First-principles data

crystal	space group	theory	result
La4BiO4I	C2/m	HSE06 hybrid DFT	computed band gap 0.2 eV
rhombohedral lithium gallium hydride (Li3GaH6)	R-3, no. 148	the learned potential PET-MAD	height above the crystal of the lowest other structure found, as a learned potential alone relaxes both -35 meV per atom